When Be-doped rock-salt CaO (1 Be replacing Ca in 16 formula units) (at equilibrium lattice parameters) is calculated with DFT-PBEsol (remark: not checked against measurements), the energy ΔE relative to a phase-separated mixture of 0.937 CaO (B1) and 0.063 BeO (B4) is 115.9 meV per formula unit.